Relaxed structures from a DFT study of these cases:
- C on O's site with added H near the interface of amorphous HfO2 on amorphous InGa3Zn2O8
- C on O's site near the interface of amorphous HfO2 on amorphous InGa3Zn2O8

They can include metastable forms and reference structures, such as a clean host or a free molecule. Learned potentials proposed many of the starting structures, and made any amorphous part.

A periodic cell (CGa30HHf40In10O159Zn20, charge +7), relaxed in r2SCAN:
261
Lattice="11 0 0 0 11 0 0 0 25.96" pbc="T T T"
O 6.451 8.338 0.03
Ga 0.948 4.882 0.242
O 0.67 1.301 0.404
Ga 1.954 9.313 0.597
O 4.734 5.685 0.719
O 4.516 10.837 0.652
Zn 5.045 1.736 0.934
O 10.41 5.844 1.012
O 0.546 8.132 1.048
O 3.545 8.356 0.956
In 9.796 2.398 1.056
O 7.907 9.853 1.374
O 1.989 5.65 1.638
Zn 7.496 0.735 1.777
Zn 7.227 7.9 1.789
O 7.364 5.733 1.859
In 9.975 9.752 1.878
O 3.331 1.866 1.977
Zn 2.818 3.761 1.995
O 1.254 10.349 2.007
Ga 1.542 1.264 2.096
O 6.499 2.497 2.12
Zn 5.947 4.381 2.08
Ga 4.677 9.717 2.126
O 0.942 3.086 2.415
In 3.74 6.622 2.42
Ga 0.732 6.816 2.427
O 9.514 0.832 2.494
O 9.087 7.625 2.499
Ga 9.157 5.583 2.57
O 9.211 3.687 2.666
O 5.421 8.045 2.805
O 5.945 0.044 2.972
O 4.265 4.525 3.095
O 1.924 7.847 3.47
Zn 4.287 1.111 3.552
Zn 7.807 2.8 3.644
O 10.843 5.729 3.622
O 3.594 10.208 3.558
Ga 1.767 9.81 3.797
Ga 0.342 3.973 3.924
O 10.354 9.605 4.047
O 1.323 0.778 4.058
In 10.201 0.697 4.54
In 8.953 8.038 4.543
Ga 6.809 10.751 4.539
O 3.867 6.521 4.606
Ga 5.537 7.862 4.659
O 8.637 5.856 4.795
O 7.111 8.988 4.774
Ga 3.746 4.505 4.901
O 8.119 1.032 4.995
O 3.908 2.354 4.953
O 6.646 3.501 4.987
O 10.456 2.791 5.079
O 1.893 4.21 5.08
Ga 2.661 7.684 5.409
Ga 7.143 5.086 5.619
O 1.82 9.31 5.621
In 2.097 1.73 5.75
O 6.218 6.602 5.764
O 5.828 0.412 5.981
O 4.499 8.617 6.091
Zn 5.366 2.639 6.212
O 9.758 7.777 6.449
Zn 0.1 9.102 6.4
O 10.934 0.151 6.573
Ga 9.472 5.997 6.586
O 4.374 4.328 6.711
Ga 4.542 10.324 6.734
Ga 7.652 1.188 6.84
Ga 10.474 3.087 6.9
Zn 1.65 4.939 6.944
O 2.039 6.898 6.952
O 3.025 0.292 7.093
O 10.716 4.874 7.227
O 8.012 5.027 7.268
O 1.223 2.66 7.352
Zn 5.582 7.354 7.367
O 8.276 10.564 7.567
O 9.167 2.091 7.729
O 6.496 2.236 7.858
Ga 9.975 0.222 8.122
Ga 1.969 10.358 8.308
O 0.311 9.42 8.511
O 5.305 10.33 8.479
Ga 4.296 4.532 8.589
O 7.03 7.894 8.573
Ga 2.728 7.081 8.657
Ga 7.094 9.675 8.707
O 2.462 5.044 8.829
O 4.519 6.611 8.785
Zn 5.119 1.325 8.912
In 7.733 3.826 8.925
O 3.017 8.976 9.034
Zn 1.907 2.382 9.091
O 3.846 2.742 9.307
O 5.873 4.537 9.556
O 2.108 0.519 9.717
O 10.267 0.439 9.933
Ga 0.254 8.386 10.01
In 6.35 6.582 10.085
O 1.435 7.002 10.095
O 7.506 10.825 10.099
O 8.234 5.553 10.234
Ga 4.228 9.73 10.228
O 0.771 3.384 10.337
Ga 1.566 5.072 10.522
O 8.534 2.808 10.628
Ga 8.733 1.005 10.688
O 4.804 0.597 10.778
O 9.591 7.949 10.849
O 5.841 9.015 10.966
Zn 0.968 0.461 11.194
In 3.816 2.445 11.452
Ga 6.345 10.791 11.539
O 3.05 4.449 11.598
Ga 9.165 5.61 11.736
O 0.772 9.317 11.665
In 10.515 3.125 11.921
O 0.045 5.52 11.884
O 5.533 6.513 11.994
C 9.195 8.217 12.048
O 3.483 9.259 12.008
H 10.92 9.441 12.156
Zn 7.331 3.138 12.273
O 7.718 0.972 12.421
Ga 4.482 5.15 12.519
O 10.74 1.116 12.59
O 2.484 1.26 12.62
O 5.458 3.442 12.61
Ga 2.074 8.327 12.648
O 9.357 9.327 12.605
O 8.639 7.22 12.696
Zn 5.3 8.3 12.772
O 8.896 4.144 12.919
O 2.483 6.584 13.076
O 5.587 10.656 13.207
Zn 3.639 10.759 13.32
Zn 9.316 0.162 13.454
O 0.941 3.446 13.568
Hf 0.898 5.359 13.835
Hf 1.245 1.505 14.321
O 4.409 5.272 14.404
O 1.934 8.524 14.486
Hf 6.502 0.815 14.56
Zn 8.459 6.799 14.729
O 5.099 8.113 14.704
O 7.473 2.682 14.845
O 10.134 5.668 14.764
O 4.918 2.023 15.04
Hf 3.438 7.039 15.035
O 8.239 10.892 15.046
O 2.724 10.968 15.005
Hf 5.772 3.921 15.109
O 0.162 10.86 15.098
O 10.217 2.22 15.21
O 7.343 5.258 15.285
Hf 9.111 3.98 15.472
O 1.878 5.695 15.541
O 2.295 2.325 15.823
O 5.48 10.584 15.781
O 8.026 8.003 16.074
Hf 1.398 9.596 16.192
Hf 9.586 0.653 16.295
Hf 3.978 0.892 16.503
Hf 6.223 8.856 16.555
O 10.981 8.003 16.663
O 2.761 7.879 16.789
O 0.071 4.176 16.93
O 5.556 3.985 17.043
Hf 0.936 6.311 17.284
O 5.43 7.067 17.301
O 8.514 4.289 17.363
Hf 1.793 3.192 17.52
O 10.489 10.344 17.564
O 2.575 10.616 17.567
O 5.701 1.155 17.721
Hf 6.881 5.605 17.797
Hf 9.23 8.486 17.784
O 7.711 9.888 17.763
O 9.213 1.73 17.922
O 3.415 2.092 18.197
O 2.355 5.025 18.168
O 5.245 9.443 18.303
O 0.674 1.933 18.541
O 8.236 6.893 18.612
Hf 3.8 8.003 18.597
Hf 10.009 3.632 18.762
Hf 5.349 2.867 18.883
O 10.757 5.763 18.852
O 1.701 7.526 19.042
Hf 10.127 0.473 19.331
Hf 6.482 10.946 19.309
O 6.099 4.833 19.4
Hf 2.793 0.475 19.543
O 10.188 8.396 19.571
O 6.987 2.096 19.81
O 3.939 6.5 19.841
O 4.704 0.907 20.133
O 8.8 4.518 20.066
Hf 1.823 5.648 20.113
O 3.247 9.467 20.077
O 0.87 10.765 20.11
O 0.766 3.922 20.249
O 8.448 10.768 20.165
Hf 9.508 6.447 20.447
O 9.848 2.137 20.526
O 4.314 3.437 20.532
Hf 0.98 8.77 20.641
O 6.241 9.768 21.046
O 2.391 1.692 21.17
Hf 7.778 3.196 21.34
Hf 4.862 5.294 21.298
O 0.463 6.758 21.324
O 8.159 7.655 21.332
Hf 0.583 2.391 21.605
O 2.743 5.538 21.859
Hf 4.462 9.019 21.937
Hf 8.199 9.596 21.874
O 6.767 4.855 21.979
O 10.432 9.453 21.982
Hf 4.319 2.016 22.098
O 5.423 7.164 22.107
O 2.396 8.386 22.156
O 9.232 5.585 22.395
O 6.35 2.121 22.516
O 4.228 10.944 22.547
O 8.83 2.807 23.028
O 4.38 3.975 22.976
Hf 7.367 6.626 22.973
O 0.615 3.538 23.19
Hf 1.763 6.744 23.192
O 0.532 0.965 23.269
O 8.805 10.74 23.515
O 7.396 8.637 23.56
Hf 10.795 10.16 23.809
Hf 9.731 4.419 23.974
O 4.403 8.904 24.035
O 3.291 1.74 24.095
O 0.505 8.212 24.082
Hf 7.253 2.141 24.433
O 5.971 5.917 24.502
O 3.241 6.32 24.468
O 0.433 5.799 24.575
Hf 4.032 10.847 24.592
O 6.194 0.278 24.66
Hf 1.376 2.181 24.717
O 8.692 6.408 24.724
Hf 4.296 4.441 24.873
O 2.039 10.293 25.021
O 8.188 3.836 25.222
Hf 7.635 9.943 25.198
O 5.583 2.958 25.43
Hf 4.797 7.433 25.367
Hf 10.313 7.354 25.472
O 9.729 9.376 25.526
O 10.816 3.498 25.573
O 2.483 3.796 25.7
O 8.337 1.153 25.89
Zn 7.342 5.437 25.899

A periodic cell (CGa30HHf40In10O159Zn20, charge +7), relaxed in r2SCAN:
261
Lattice="11 0 0 0 11 0 0 0 25.96" pbc="T T T"
O 6.457 8.337 0.033
Ga 0.961 4.877 0.244
O 0.667 1.293 0.399
Ga 1.962 9.304 0.591
O 4.514 10.827 0.647
O 4.745 5.673 0.719
Zn 5.053 1.723 0.935
O 10.424 5.837 1.024
O 0.56 8.12 1.047
O 3.55 8.344 0.953
In 9.796 2.395 1.051
O 7.917 9.844 1.38
O 1.996 5.635 1.648
Zn 7.502 0.725 1.779
Zn 7.236 7.89 1.787
O 7.37 5.72 1.858
In 9.988 9.755 1.861
O 3.332 1.851 1.971
Zn 2.826 3.745 1.998
O 1.259 10.343 1.998
Ga 1.541 1.255 2.09
O 6.506 2.483 2.131
Zn 5.954 4.367 2.067
Ga 4.672 9.698 2.115
O 0.948 3.074 2.415
In 3.748 6.603 2.41
Ga 0.73 6.8 2.429
O 9.518 0.829 2.491
O 9.096 7.609 2.496
Ga 9.159 5.572 2.576
O 9.222 3.678 2.673
O 5.422 8.027 2.799
O 5.938 0.022 2.956
O 4.278 4.501 3.098
Zn 4.275 1.082 3.546
O 1.916 7.838 3.472
O 3.588 10.184 3.55
O 10.851 5.713 3.639
Zn 7.817 2.784 3.65
Ga 1.752 9.801 3.794
Ga 0.337 3.948 3.923
O 10.379 9.593 4.021
O 1.323 0.767 4.059
In 10.197 0.676 4.537
In 8.972 8.043 4.532
Ga 6.794 10.715 4.52
O 3.86 6.5 4.594
Ga 5.533 7.838 4.649
O 8.628 5.841 4.778
O 7.114 8.956 4.764
O 3.904 2.328 4.945
Ga 3.745 4.494 4.9
O 8.109 0.982 4.986
O 6.699 3.462 5.039
O 10.453 2.766 5.08
O 1.896 4.172 5.087
Ga 2.648 7.67 5.381
Ga 7.146 5.077 5.632
O 1.832 9.31 5.619
In 2.092 1.719 5.753
O 6.205 6.579 5.761
O 5.811 0.364 5.964
O 4.491 8.589 6.08
Zn 5.356 2.6 6.189
O 9.793 7.747 6.425
Zn 0.131 9.083 6.428
Ga 9.517 5.961 6.512
O 10.88 0.136 6.569
O 4.398 4.311 6.703
Ga 4.507 10.296 6.722
Ga 7.633 1.119 6.827
Ga 10.466 3.028 6.908
Zn 1.643 4.907 6.944
O 2.01 6.878 6.913
O 3.012 0.289 7.125
O 10.71 4.826 7.213
O 8.024 5.08 7.29
O 1.211 2.615 7.371
Zn 5.588 7.345 7.359
O 8.255 10.501 7.572
O 9.099 2.093 7.708
O 6.44 2.163 7.836
Ga 9.962 0.11 8.148
Ga 1.956 10.391 8.368
O 0.283 9.458 8.54
O 5.26 10.27 8.462
Ga 4.297 4.505 8.58
Ga 2.669 7.084 8.621
O 7.047 7.856 8.607
Ga 7.045 9.657 8.729
In 7.679 3.709 8.787
O 2.477 5.016 8.802
O 4.471 6.641 8.763
Zn 5.079 1.251 8.93
Zn 1.88 2.383 9.133
O 2.957 8.973 9.087
O 3.861 2.729 9.322
O 5.923 4.601 9.509
H 8.724 6.353 9.627
O 2.035 0.542 9.784
O 10.191 0.463 9.942
O 1.325 6.952 9.966
O 7.372 10.959 10.014
In 6.176 6.657 10.106
Ga 0.281 8.456 10.112
O 8.331 5.69 10.215
O 0.716 3.437 10.296
Ga 4.172 9.7 10.291
Ga 1.551 5.094 10.493
O 8.464 2.871 10.555
Ga 8.654 1.056 10.657
O 4.744 0.544 10.802
O 9.513 8.024 10.768
O 5.836 8.985 10.928
Zn 0.86 0.238 11.242
In 3.782 2.433 11.465
Ga 6.339 10.778 11.532
O 3.034 4.467 11.576
O 0.724 9.276 11.697
Ga 9.253 5.686 11.831
In 10.521 3.102 11.906
O 0.092 5.557 11.893
C 9.028 8.331 11.925
O 5.544 6.505 12.049
O 3.508 9.214 12.074
Zn 7.295 3.152 12.225
O 8.754 9.478 12.306
O 7.672 1.047 12.391
Ga 4.444 5.152 12.545
O 10.733 1.121 12.607
O 5.431 3.455 12.589
O 2.514 1.257 12.663
O 8.73 7.288 12.702
Ga 1.981 8.383 12.67
O 8.874 4.167 12.826
Zn 5.3 8.324 12.816
O 2.478 6.619 13.089
O 5.626 10.594 13.208
Zn 3.661 10.752 13.337
Zn 9.36 0.036 13.369
O 0.952 3.446 13.534
Hf 0.927 5.357 13.836
Hf 1.262 1.509 14.312
O 4.407 5.271 14.422
Hf 6.547 0.823 14.522
O 1.948 8.536 14.524
O 10.133 5.649 14.721
Zn 8.481 6.813 14.739
O 5.118 8.107 14.752
O 7.508 2.693 14.867
O 4.959 2.028 15.024
Hf 3.429 7.057 15.032
O 8.286 10.896 14.986
O 2.753 10.964 15.026
Hf 5.796 3.931 15.12
O 0.185 10.864 15.093
O 10.259 2.246 15.225
O 7.368 5.268 15.293
Hf 9.134 3.985 15.517
O 1.886 5.699 15.555
O 2.328 2.341 15.803
O 5.534 10.607 15.772
O 8.046 8.019 16.078
Hf 1.413 9.612 16.205
Hf 9.608 0.665 16.261
Hf 4.013 0.902 16.492
Hf 6.239 8.867 16.557
O 10.99 8.001 16.672
O 2.774 7.872 16.809
O 0.079 4.195 16.933
O 5.576 3.996 17.05
Hf 0.965 6.331 17.303
O 5.462 7.081 17.343
O 8.53 4.302 17.391
Hf 1.811 3.202 17.497
O 10.507 10.354 17.549
O 2.599 10.629 17.574
O 5.719 1.165 17.728
Hf 6.896 5.618 17.82
Hf 9.248 8.497 17.789
O 7.729 9.903 17.763
O 9.242 1.74 17.903
O 3.432 2.105 18.186
O 2.372 5.019 18.183
O 5.253 9.465 18.298
O 0.701 1.957 18.546
O 8.261 6.902 18.621
Hf 3.824 8.01 18.606
Hf 10.037 3.642 18.779
Hf 5.359 2.873 18.888
O 10.783 5.768 18.868
O 1.721 7.53 19.056
Hf 10.139 0.483 19.312
Hf 6.499 10.955 19.307
O 6.114 4.837 19.417
Hf 2.807 0.487 19.536
O 10.21 8.405 19.574
O 7.002 2.101 19.812
O 3.957 6.509 19.855
O 4.715 0.918 20.134
O 8.819 4.527 20.079
Hf 1.839 5.648 20.125
O 3.261 9.477 20.084
O 0.88 10.775 20.102
O 8.468 10.773 20.164
O 0.768 3.935 20.281
O 9.861 2.141 20.519
O 4.323 3.444 20.536
Hf 9.53 6.455 20.455
Hf 0.998 8.782 20.645
O 6.257 9.773 21.045
O 2.402 1.696 21.173
Hf 7.79 3.2 21.339
Hf 4.877 5.297 21.306
O 0.481 6.768 21.334
O 8.176 7.66 21.336
Hf 0.591 2.386 21.608
O 2.759 5.542 21.87
Hf 4.477 9.022 21.936
Hf 8.215 9.603 21.873
O 6.783 4.857 21.989
O 10.449 9.457 21.987
Hf 4.329 2.017 22.096
O 5.441 7.168 22.115
O 2.41 8.392 22.164
O 9.25 5.595 22.406
O 6.361 2.122 22.518
O 4.242 10.945 22.547
O 8.843 2.807 23.027
O 4.394 3.974 22.98
Hf 7.383 6.629 22.977
O 0.624 3.532 23.198
Hf 1.774 6.749 23.195
O 0.544 0.962 23.271
O 8.816 10.742 23.52
O 7.412 8.64 23.564
Hf 10.808 10.16 23.815
Hf 9.744 4.415 23.975
O 4.413 8.903 24.035
O 3.3 1.739 24.097
O 0.511 8.21 24.087
Hf 7.261 2.136 24.432
O 5.983 5.914 24.505
O 3.249 6.314 24.476
O 0.445 5.797 24.581
Hf 4.038 10.845 24.59
O 6.201 0.276 24.662
Hf 1.384 2.178 24.718
O 8.7 6.404 24.734
Hf 4.304 4.434 24.877
O 2.044 10.288 25.017
O 8.204 3.825 25.229
Hf 7.644 9.942 25.2
O 5.595 2.954 25.439
Hf 4.809 7.429 25.359
Hf 10.323 7.349 25.477
O 9.739 9.374 25.533
O 10.826 3.497 25.578
O 2.494 3.789 25.706
O 8.341 1.144 25.892
Zn 7.351 5.426 25.898

A periodic cell (CGa30HHf40In10O159Zn20, charge +7), relaxed in r2SCAN:
261
Lattice="11 0 0 0 11 0 0 0 25.96" pbc="T T T"
O 6.463 8.336 0.033
Ga 0.965 4.887 0.237
O 0.695 1.305 0.398
Ga 1.966 9.312 0.596
O 4.494 10.832 0.649
O 4.74 5.682 0.729
Zn 5.053 1.727 0.942
O 10.417 5.839 1
O 3.556 8.351 0.966
In 9.824 2.398 1.058
O 0.56 8.123 1.051
O 7.913 9.861 1.374
O 1.996 5.649 1.645
Zn 7.512 0.752 1.765
O 7.366 5.725 1.849
Zn 7.222 7.908 1.801
In 9.983 9.745 1.865
O 3.34 1.868 1.981
Zn 2.825 3.76 1.995
O 1.268 10.343 2.002
Ga 1.555 1.257 2.096
O 6.505 2.509 2.128
Zn 5.932 4.388 2.066
Ga 4.67 9.71 2.129
O 0.952 3.084 2.419
In 3.752 6.629 2.443
Ga 0.745 6.816 2.437
O 9.54 0.823 2.475
Ga 9.162 5.582 2.53
O 9.077 7.612 2.495
O 9.232 3.69 2.67
O 5.431 8.044 2.837
O 5.931 0.047 2.929
O 4.254 4.537 3.111
O 1.949 7.83 3.484
Zn 4.263 1.091 3.566
Zn 7.797 2.853 3.649
O 10.823 5.74 3.62
O 3.587 10.192 3.567
Ga 1.751 9.793 3.807
Ga 0.333 3.98 3.916
O 10.379 9.577 4.017
O 1.328 0.763 4.053
In 10.204 0.675 4.518
In 8.972 8.009 4.544
Ga 6.817 10.749 4.478
O 3.921 6.541 4.643
Ga 5.56 7.866 4.707
O 7.139 8.999 4.756
O 8.12 1.047 4.931
O 3.862 2.355 4.946
Ga 3.725 4.502 4.912
O 8.613 5.843 4.855
O 6.656 3.544 5.015
O 10.495 2.771 5.071
O 1.871 4.236 5.11
Ga 2.701 7.703 5.439
O 1.798 9.296 5.641
Ga 7.101 5.124 5.716
In 2.064 1.71 5.764
O 5.819 0.456 5.886
O 6.263 6.694 5.91
O 4.519 8.671 6.125
Zn 5.35 2.636 6.169
O 10.903 0.115 6.533
O 9.714 7.773 6.48
Zn 0.081 9.064 6.452
Ga 9.444 5.99 6.625
O 4.382 4.315 6.701
Ga 4.573 10.394 6.749
Ga 7.618 1.214 6.755
Ga 10.498 3.097 6.88
Zn 1.642 4.991 6.954
O 2.099 6.91 6.978
O 2.997 0.282 7.105
O 10.715 4.873 7.235
O 1.179 2.546 7.413
O 7.984 5.061 7.369
Zn 5.528 7.469 7.476
O 8.278 10.61 7.511
O 9.139 2.134 7.66
O 6.494 2.243 7.807
Ga 9.957 0.318 8.067
Ga 1.983 10.212 8.237
O 5.379 10.522 8.434
O 0.367 9.316 8.508
Ga 4.267 4.472 8.575
Ga 2.752 7.06 8.71
Ga 7.122 9.852 8.701
O 2.441 5.02 8.816
O 4.543 6.475 8.808
Zn 5.121 1.419 8.939
In 7.807 3.675 8.92
O 6.791 8.072 8.893
O 3.158 8.933 8.962
Zn 1.879 2.208 9.14
O 3.761 2.723 9.331
O 5.877 4.329 9.55
O 2.253 0.247 9.82
O 10.349 0.453 9.817
In 6.355 6.309 10.067
O 1.429 6.973 10.091
Ga 0.249 8.395 10.105
H 5.954 8.706 10.148
O 7.585 10.813 10.218
O 8.242 5.423 10.276
O 0.872 3.294 10.401
Ga 3.809 10.034 10.361
Ga 1.558 5.051 10.506
O 8.613 2.677 10.63
O 9.5 7.926 10.775
O 4.76 0.743 10.853
Ga 8.929 0.858 10.941
O 5.535 9.201 10.899
Zn 0.891 0.219 11.224
In 3.741 2.531 11.521
Ga 6.296 10.933 11.538
O 3.05 4.529 11.643
O 0.634 9.27 11.704
Ga 9.187 5.596 11.774
In 10.493 3.088 11.894
O 0.057 5.452 11.854
C 9.05 8.239 11.935
O 5.515 6.63 11.957
O 3.366 9.339 12.101
Zn 7.32 3.131 12.171
O 8.834 9.398 12.349
O 10.367 0.99 12.353
O 7.46 1.12 12.497
Ga 4.504 5.239 12.547
O 2.384 1.251 12.64
O 5.467 3.55 12.626
O 8.725 7.205 12.705
Ga 1.904 8.402 12.683
Zn 5.222 8.402 12.81
O 8.882 4.113 12.93
O 2.428 6.655 13.096
O 5.586 10.486 13.195
Zn 3.641 10.8 13.405
O 0.911 3.404 13.538
Zn 9.705 10.609 13.594
Hf 0.914 5.34 13.808
Hf 1.268 1.552 14.398
O 4.417 5.304 14.423
Hf 6.604 0.792 14.46
O 1.919 8.567 14.538
O 10.158 5.657 14.73
Zn 8.468 6.792 14.707
O 5.088 8.102 14.754
O 4.964 1.988 14.959
O 7.53 2.626 14.987
Hf 3.401 7.062 15.023
O 0.136 10.811 14.99
O 8.295 10.821 14.977
O 2.706 0.007 15.063
Hf 5.794 3.902 15.078
O 10.304 2.21 15.249
O 7.364 5.235 15.231
Hf 9.122 3.969 15.453
O 1.876 5.687 15.53
O 2.356 2.387 15.814
O 5.525 10.59 15.752
O 8.031 7.969 16.081
Hf 1.407 9.601 16.233
Hf 9.54 0.675 16.279
Hf 4.065 0.9 16.489
Hf 6.235 8.863 16.536
O 10.983 8.003 16.676
O 2.752 7.883 16.804
O 0.114 4.195 16.942
O 5.572 3.983 17.018
O 8.55 4.323 17.345
Hf 0.951 6.309 17.278
O 5.451 7.079 17.334
Hf 1.836 3.209 17.54
O 10.532 10.384 17.496
O 2.63 10.615 17.578
O 5.746 1.163 17.72
O 7.756 9.917 17.734
Hf 6.894 5.616 17.782
Hf 9.24 8.483 17.78
O 9.21 1.74 17.916
O 3.454 2.093 18.19
O 2.385 5.048 18.17
O 5.277 9.459 18.292
O 0.685 1.946 18.516
O 8.253 6.899 18.619
Hf 3.83 8.009 18.596
Hf 10.034 3.641 18.747
Hf 5.382 2.877 18.878
O 10.781 5.775 18.86
O 1.723 7.544 19.054
Hf 10.158 0.481 19.308
Hf 6.517 10.953 19.305
O 6.124 4.84 19.384
Hf 2.842 0.466 19.535
O 10.206 8.422 19.561
O 7.017 2.107 19.813
O 3.957 6.508 19.846
O 4.743 0.913 20.131
O 8.83 4.519 20.064
Hf 1.842 5.665 20.113
O 3.295 9.47 20.086
O 0.902 10.765 20.077
O 0.807 3.922 20.229
O 8.48 10.774 20.156
Hf 9.525 6.451 20.444
O 9.887 2.133 20.513
O 4.345 3.442 20.528
Hf 0.998 8.78 20.642
O 6.271 9.774 21.042
O 2.42 1.689 21.159
Hf 7.801 3.206 21.34
Hf 4.876 5.298 21.298
O 0.476 6.768 21.326
O 8.188 7.665 21.338
Hf 0.614 2.396 21.593
O 2.758 5.543 21.861
Hf 4.489 9.024 21.936
Hf 8.225 9.608 21.872
O 6.783 4.862 21.973
O 10.457 9.47 21.98
Hf 4.343 2.018 22.094
O 5.445 7.169 22.105
O 2.415 8.393 22.156
O 9.245 5.584 22.39
O 6.371 2.126 22.518
O 4.257 10.948 22.547
O 8.852 2.806 23.025
O 4.395 3.977 22.975
Hf 7.382 6.634 22.97
O 0.632 3.543 23.181
Hf 1.78 6.752 23.191
O 0.555 0.97 23.261
O 8.824 10.744 23.521
O 7.409 8.646 23.557
Hf 10.818 10.168 23.812
Hf 9.747 4.42 23.968
O 4.417 8.904 24.038
O 3.305 1.741 24.091
O 0.512 8.214 24.075
Hf 7.267 2.146 24.435
O 5.979 5.921 24.502
O 3.253 6.322 24.472
O 0.448 5.802 24.572
Hf 4.039 10.847 24.591
O 6.205 0.281 24.675
Hf 1.392 2.189 24.71
O 8.704 6.418 24.718
Hf 4.312 4.441 24.873
O 2.043 10.282 25.011
O 8.198 3.846 25.209
Hf 7.647 9.944 25.198
O 5.594 2.958 25.437
Hf 4.806 7.434 25.373
Hf 10.326 7.356 25.468
O 9.745 9.379 25.532
O 10.831 3.502 25.569
O 2.498 3.801 25.698
O 8.356 1.165 25.89
Zn 7.352 5.443 25.892
